Task: estimate the DFT (r2SCAN) result for a Fe interstitial defect (Fe_i) in zinc-blende GaAs (charge +1, 3 unpaired electrons).
Answer: on-site force constant of Fe along the softest direction 2.6 eV/Å², on-site force constant of Fe along the intermediate principal axis 2.6 eV/Å² and on-site force constant of Fe along the stiffest direction 4.6 eV/Å²

Task: estimate the DFT (r2SCAN) result for Bi at the Zr position (Bi_Zr) in hafnium zirconium oxide (HfZrO4) (P-1) (an ordered alloy).
Answer: dNN(Bi–O) at q = +1 2.09 Å and off-centre displacement of the Bi atom at charge +1 0.04 Å

Q: What does DFT (r2SCAN) give for an O atom (neighbours Zn at 1.91 Å (which has 4 O), In at 2.07 Å (5 O), In at 2.07 Å (6 O); 2.41 Å from the defect) at interstitial H (charge 0; as H on metal; nearest metals Zn at 1.7 Å, Zn at 1.7 Å, Ga at 2.8 Å, In at 3.1 Å and In at 3.2 Å) in a-InGaZnO4 (cooling rate 3 K/ps) (remark: a learned potential made the glass; the structure isn't a minimum in HSE06; this form is never the stable one in HSE06)?
A: The A_iso(¹⁷O) is -33.7 MHz, the principal value of A(¹⁷O) with the smallest magnitude is -5.4 MHz, the ¹⁷O hyperfine tensor eigenvalue of second-largest magnitude is -5.8 MHz and the largest-magnitude principal value of the ¹⁷O hyperfine tensor is -89.8 MHz.

Q: What does RPBE on r²SCAN geometries give for Mo diffusing by the vacancy mechanism in cobalt silicide (CoSi2) (Fm-3m) (on Co's site, paired with a vacancy of Co) (remark: not checked against measurements; a structure wasn't relaxed in its final electronic state; an upper bound; activation energies built on it missed their lab check)?
A: The barrier to long-range 3D migration is 2.24 eV and the E_saddle,max (solute hops) − E_min (solute–vacancy pair) is 1.16 eV.

Task: estimate the ωB97X-D3(BJ) result for gaseous Ir(EtCp)(cod)⁺ (doublet, cation of: (1,5-cyclooctadiene)(ethylcyclopentadienyl)iridium).
Answer: Hirshfeld charge q(Ir) 0.28 e, net Hirshfeld charge on the ethylcyclopentadienyl (EtCp) ligand 0.38 e, Hirshfeld charge on the 1,5-cyclooctadiene ligand 0.34 e, Hirshfeld spin density on Ir 0.48, Hirshfeld spin population on the ethylcyclopentadienyl ligand 0.28 and Hirshfeld spin population on the 1,5-cyclooctadiene ligand 0.24

Task: estimate the hybrid DFT (HSE06) result for an interfacial O vacancy in the SiO2/Si(001) model 2 (0.2 Å into the amorphous SiO2 from interface 1, at a site bonded to 2 Si) (remark: one site in one model; not converged with the cell's size; this method missed its lab check).
Answer: Hubbard U of the defect level, U_eff, with q = +1 as the middle charge state -1.79 eV

Q: What does ωB97M-V without VV10//ωB97X-D3(BJ) give for gaseous CuCp(N2) (name: (cyclopentadienyl)(dinitrogen)copper)?
A: The total dipole moment is 2.12 D.

Task: estimate the r²SCAN+rVV10 with HSE06 band edges + a hydrogenic model with r²SCAN's band mass result for Si on Sb's site in zinc-blende GaSb (F-43m) (remark: an unsure finite-size correction; spin-orbit coupling matters here, and is left out; this method missed its lab check).
Answer: (0/1−) CTL above the VBM 0.02 eV and (0/1−) CTL below the CBM 0.86 eV
In experiments on GaSb (F-43m), the defect level above the valence band is 9.4 meV (for Si, acceptor, Sb site) and the defect level above the valence band is 0.0094 eV (for Si, acceptor).

Task: estimate the r²SCAN+rVV10 result for the reaction RuCpEt(CO)2 → Ru(C5H5)Et(CO)* + CO* (RuCpEt(CO)2 = dicarbonyl(cyclopentadienyl)(ethyl)ruthenium) at a full inhibitor layer of acetic acid (bound by AcOH → C2H3O2* + ½ H2; 7.6 per nm²) on bare Ru(0001) surface (1.57 nm² cell) (remark: not checked against measurements; a surface atom is drawn up, over an unknown barrier; the top may be a constrained point on the way into the layer).
Answer: ΔETS (vs. separated reactants) 4.89 eV and inhibitor-induced shift in transition-state energy (inhibited minus uninhibited surface, each at its best site) 8.06 eV

Task: estimate the DD-PBE0 result for oxygen interstitial (O_i) in a-In-Ga-Zn-O with In:Ga:Zn = 10:1:1 (at a site where it rests at charge 0 as a peroxide ion, with O bonded to In at 2.28 Å, In at 2.28 Å, and O bonded to Ga at 1.92 Å, In at 2.23 Å, In at 2.60 Å) (remark: a learned potential made the glass; not checked against measurements, and a related check on crystals missed; one site in one model; includes a lasting rearrangement of the glass).
Answer: (0/2−) CTL below the CBM 0.92 eV and (0/2−) CTL above the VBM 1.80 eV

Q: What does B2GP-PLYP-D3(BJ)//ωB97X-D3(BJ) give for gaseous Ta(NH2)4 (name: tetraamidotantalum) (remark: not checked against measurements)?
A: The first vertical ionization energy is 5.55 eV and the ionization energy (adiabatic) is 4.91 eV.

Q: What does DFT (r2SCAN) give for the bcc W(110)/C40 TaSi2(0001) interface (listed from the bottom up, matched at 11:4 surface cells, strained by up to 1.9%, each crystal's close-packed rows turned from the last one's by 11°) (remark: an idealized interface)?
A: The Bader charge per area on the lower W (positive = electron loss) is 0.5 e/nm² and the net Bader charge per unit area on the top TaSi2 is -0.5 e/nm².

Task: estimate the ωB97M-V/SMD//B3LYP-D4 result for the aqueous oxidation of the Ga-P bond of Ga(OH)2(H2O)-PH2 (a cluster model of GaP) by H2O2 with H3O⁺ (3 further explicit waters, etchant at 1 mol/L, its parts already together, multistep oxidation) (remark: this method missed its lab check; probably too high, as this functional overestimates saddles with a long O-O bond; the metal has fewer neighbors than in many solids, so may react far more easily than its film; the metal may hold too few waters; ωB97M-V's barriers on metals are below measured ones).
Answer: contribution of the gas-phase electronic energy to Δ‡G at T = 25 °C 65.0 kJ mol⁻¹, continuum solvation correction ΔΔG_solv to the free-energy barrier at 25 °C 56.4 kJ mol⁻¹, ZPE part of the Gibbs barrier (25 °C) -11.0 kJ mol⁻¹, thermal enthalpy part of the Gibbs energy barrier at 25 °C 1.4 kJ mol⁻¹ and entropic contribution (−TΔS‡) to the Gibbs free energy of activation at 25 °C -2.6 kJ mol⁻¹

Q: What does hybrid DFT (HSE06) give for interstitial C in monoclinic HfO2 (P21/c) (charge +1, spin 1/2, about C1 symmetry, nucleus: O with 1 C at 1.42 Å and 3 Hf at 2.17 to 2.38 Å, 1.42 Å from the atom with the most spin)?
A: The net p-electron spin within the atom's projector augmented-wave sphere is 0.056 electrons.

Q: What does r²SCAN+rVV10 give for one CH4 molecule in hydrogenated amorphous carbon with 36 atomic percent hydrogen (simulated as C96H54) (at one cell's bottleneck, in a ring of 28 C atoms, centred 1.35 Å from the nearest atom of the undisturbed glass, closest contact H to H 1.75 Å, at the transition state) (remark: the glass is a bond-switching model)?
A: The 13th highest harmonic vibrational wavenumber of the guest in the rigid glass is 360 1/cm and the 14th highest harmonic vibrational wavenumber of the guest in the rigid glass is 270 1/cm.

Task: estimate the r²SCAN+rVV10 result for the reaction SiCl2(g) → SiCl2* (addition to dangling bonds; one Si atom bonds to the bare site) at a bare Si atom on 4H-SiC(0001) with all other sites capped by H (a neighbouring Si bears H, 0.98 nm² cell) (remark: not checked against measurements).
Answer: E(product) − E(separated reactants) -1.63 eV

Q: What does B2GP-PLYP-D3(BJ)//ωB97X-D3(BJ) give for the gas-phase dissociation PtMe(cod) → Pt(cod) + CH3 (cod: 1,5-cyclooctadiene) (remark: not checked against measurements)?
A: The energy required to break the bond at T = 0 K is 2.62 eV.

Q: What does HSE06+D3(BJ)//r²SCAN+rVV10 give for Pt_2 on bare Ge(100)-p(2×2) featuring buckled surface dimers, no passivation (lowest form found, including any reaction with the surface) (remark: the same calculation in r2SCAN+rVV10 missed its lab check; an atom lies within the surface; may include a change of the surface itself; it reacts with the surface, and a lower structure may well be missing; the program warned about an electronic state)?
A: The −E_form per atom of the adsorbed cluster, relative to isolated adatoms (positive = stable) is 0.43 eV.

Q: What does r²SCAN+rVV10 + harmonic transition-state theory on rescaled r²SCAN geometries and vibrations give for B migration by the interstitial mechanism in TaC (Fm-3m) (remark: not checked against measurements; most of the impurity would be trapped at vacancies, so a measured diffusivity would be lower)?
A: The log10 of the diffusion coefficient in m²/s at 100 °C is -24.7, the log10 of the diffusion coefficient in m²/s at 400 °C is -16.7, the log10 of the diffusion coefficient in m²/s at 800 °C is -13.1, the Arrhenius activation energy Ea of diffusion at 400 °C is 1.32 eV and the common logarithm of the diffusion frequency factor D₀ in m²/s at 400 °C is -6.9.

Q: What does hybrid DFT (HSE06) give for Fe on B's site in zinc-blende BP (F-43m) (remark: this method missed its lab check on levels)?
A: The zero-phonon line energy E_ZPL for capture of an electron by the defect with charge +1 is 1.39 eV.

Q: What does transition-state theory on HSE06-D3(BJ)//r²SCAN+rVV10 give for the reaction O-H* + MoO2Cl2 → O-MoOCl2(OH)* on amorphous Ta2O5 with 4.7 OH per 100 Å² of surface (1.27 nm² cell, gas at 10 Pa) (remark: r2SCAN+rVV10 missed its lab check on sticking probabilities; a lower path may exist; a proton moves first, over the path's highest saddle; includes a surface proton's move; one patch of a glass that a learned potential made; other bonds change too; the slab has a lower form)?
A: The log10 of the rate constant from the adsorbed state in s⁻¹ at 250 °C is 11.8.

Q: What does r²SCAN+rVV10 give for the reaction Mo(MeCp)(CO)2(NO) → Mo(MeCp)(CO)(NO)* + CO (Mo(MeCp)(CO)2(NO) = dicarbonyl(methylcyclopentadienyl)(nitrosyl)molybdenum) at a full inhibitor layer of aniline (bound by aniline + OH* → C6H6N* + H2O; 4.5 per nm²), less one molecule per cell, on amorphous Al2O3 with 7.2 OH per 100 Å² of surface (1.11 nm² cell) (remark: not checked against measurements; one patch of a glass that a learned potential made; the slab has a lower form)?
A: The ΔEr for non-interacting reactants going to non-interacting products is 1.88 eV.

Task: estimate the LAK + defect scattering theory result for boron displaced off-center from the cobalt lattice site in cobalt silicide (CoSi) (P2_13) (remark: not checked against measurements; only the initial slope, as a whole at.% may add far less; may not be converged with the cell's size).
Answer: Δρ0/c in the dilute limit 2590 μΩ cm per at.%

Q: What does ωB97M-V//ωB97X-D3(BJ) give for the gas-phase dissociative ionization e⁻ + MoO2Cl(OiPr) → MoOCl(OiPr) + O⁺ + 2 e⁻ (remark: not checked against measurements)?
A: The thermochemical reaction threshold ΔE(0 K) is 19.84 eV.